DyNiZn in P-62m, no. 189 | r²SCAN (remark: 4f moments left out) | net magnetic moment: 0.00 μB per atom